Computed values

| formula | symmetry | case | theory | energy relative to the unstrained structure [meV atom⁻¹] | average in-plane normal stress (+ tensile, − compressive) [GPa] |
|---|---|---|---|---|---|
| LaAuGe | P63mc | (0001)-plane biaxial strain: +0.75% | r2SCAN | 1.198 | 1.245 |
| cristobalite-like boron orthophosphate | - | (001) biaxial strain, ε∥ = +1.5%, ε⊥ = 0 | PBEsol | 1.338 | 1.536 |